Computed values

r2SCAN run on RhV in Cmmm finished: rms displacement along one axis at 0 K (V) = 0.041 Å, rms displacement along one axis at 0 K (Rh) = 0.033 Å